Calculated properties

compound, space group, method, bulk modulus [GPa]
hexagonal Zr₄In₃, P6/mmm, HSE03, 104
tetragonal LiAgGa₂S₄, I4̄2m, GGA-PBEsol, 59
V5TaIr2, P-4m2, SevenNet-l3i5 (machine-learned potential), 238
orthorhombic CsRbNiO₂, Cmcm, GGA-PBEsol, 26
rhombohedral CaSnSe₂, R3̄m, DFT-LDA, 58
cubic Ti₃SnC, Pm3̄m, DFT-LDA, 171
TiIrAuCu, Pmmm, GGA-PBEsol, 217
tetragonal MgAg₂SiS₄, P4̄2m, GGA-PBEsol, 68
monoclinic MgBe₂ZnSeS₃, Cm, GGA-PBEsol, 76
orthorhombic Rh₂AuZn₃, Cmmm, GGA-PBEsol, 183
monoclinic Mg₂Zn₃Se₃Te₂, Cm, MACE-MPA-0+D3(BJ) (machine-learned potential), 51
cubic PtPdSi, F4̄3m, HSE, 203
tetragonal YRu₂In₂C, P4/mmm, SevenNet-0 (machine-learned potential), 115
Ag2HgSnS4, I-42m, PET-MAD-S 1.6 (machine-learned potential), 53
orthorhombic In₃GaAl₂As₆, Pmm2, GGA-PBEsol, 63
monoclinic Nb₈TaW₃, C2/m, SevenNet-l3i5 (machine-learned potential), 202
cubic ScCo₂Pb, Fm3̄m, PET-OMat-S (machine-learned potential), 132
Ti2Si3C5, P3m1, GGA-PBEsol, 197
Pt4ZnCuAl2, Cmmm, HSEsol, 221
tetragonal Na₄Zn, I4/mmm, HSE, 9
monoclinic In₂ZnHfN₄, Pm, MACE-MPA-0 (machine-learned potential), 122
cubic YCo₂Sn, Fm3̄m, MACE-MPA-0 (machine-learned potential), 117
rhombohedral SrIn₂P₂, R3̄m, r²SCAN, 57
GaAl2N2Sb, P21, PET-OMAD-S (machine-learned potential), 120